Computed values

formula, space group, system, functional, result
SrCaLa2Pt8, "C2/m, no. 12", -, r²SCAN, volume 22.8 Å³/atom
In2Al3GaAs4P2, "Cm, no. 8", at 3 GPa, r²SCAN, volume 22.9 Å³/atom
Ba3SnTi2O9, "P-3m1, no. 164", -, rigid-ion Morse (force field), elastic constant C44 77.81 GPa; Poisson's ratio (Hill average) 0.267; longitudinal speed of sound in a polycrystal 6.554 km/s; transverse speed of sound in a polycrystal 3.698 km/s; elastic Debye temperature 518.1 K
LaHfAs, "P4/nmm, no. 129", -, GGA-PBEsol, lowest optical phonon at the zone centre (negative if imaginary) 85.72 cm⁻¹; resistivity from phonons at 300 K (in the basal plane) 29.67 μΩ cm; resistivity from phonons at 300 K (along c) 52.81 μΩ cm; electron-phonon coupling constant λ 0.198; electrons' mean free path at 300 K 8.600 nm